Simulation summary

crystal & method & remark & ΔE of reaction with adsorbates at infinite separation [eV] \\
\hline
CHCHCHCCCO* fragmentation step giving CHCHCHCC* + CO* on an Ru(10$\bar{1}$1) slab & optB88-vdW//rev-vdW-DF2 & not checked against measurements & -1.00 \\